hexagonal CaHSBr [#186], Cl incorporated on the Br sublattice (Cl$_{\mathrm{Br}}$), substitution level 1/18
functional: B3LYP
calculated widest gap in the density of states around E$_{F}$: 5.564 eV
calculated energy separation between the highest filled and lowest empty states: 5.564 eV